Computed values

| formula | symmetry | functional | εs | experiment |
|---|---|---|---|---|
| Pb2(BO3)F | P63/m, No. 176 | DFT (r2SCAN) | 18 | - |
| Ga2SnTe | I-42d | r2SCAN and r2SCAN+rVV10 | 19 | - |
| orthorhombic perovskite TbScO3 | - | DFT (r2SCAN) | 24 | TbScO3 (amorphous): static permittivity = 26 (thin film on Si, EOT plots) |
| GaRuSbO6 | P42nm | r2SCAN and HSE06 | 15 | - |
| Sr6CaSn(BO3)6 | R-3 | DFT (r2SCAN) | 11 | - |
| spinel CdCr2Se4 | Fd-3m, No. 227 | r2SCAN and HSE06 | 11 | static permittivity = 14.9 (spinel, 80 K) |
| SrB2Se6 | Cmc21, No. 36 | r2SCAN and r2SCAN+rVV10 | 9 | - |
| Dy2NiMnO6 double perovskite | - | r2SCAN+U and HSE06 | 16 | - |
| ordered SnSe1.5S0.5 | Pm, No. 6 | r2SCAN and r2SCAN+rVV10 | 16 | - |
| Cs2Ni3Se4 | Fmmm | r2SCAN and r2SCAN+rVV10 | 9 | - |
| TlBiSe2 | R-3m, No. 166 | r2SCAN and r2SCAN+rVV10 | 85 | - |
| AgIrF7 | Pnma | PBEsol+U | 10 | - |
| CaY2Ge4O12 | Cmme, No. 67 | DFT (r2SCAN) | 12 | - |
| MnSn2SbO8 | Cmmm | r2SCAN+U and PBEsol+U | 13 | - |
| MnIn2F8 | C2/m, No. 12 | r2SCAN+U and HSE06 | 7 | - |
| KInGe2O6 | C2/c, No. 15 | DFT (r2SCAN) | 8 | - |
| AgFeF4 | Cmcm, No. 63 | r2SCAN+U and HSE06 | 9 | - |
| FeNbF6 | P-1, No. 2 | r2SCAN+U and HSE06 | 6 | - |
| FeV2O4 | I41/a, No. 88 | r2SCAN+U and HSE06 | 18 | - |
| Ag2SiSe3 | Cmc21 | r2SCAN and r2SCAN+rVV10 | 10 | - |
| NaErP2S6 | P-1, No. 2 | DFT (r2SCAN) | 10 | - |
| BaSbF5 | Pbcm | DFT (r2SCAN) | 8 | - |
| Nb2MoO6 | P2/c | r2SCAN+U and PBEsol+U | 33 | - |
| tetragonal BiOCl | P4/nmm | r2SCAN and r2SCAN+rVV10 | 41 | - |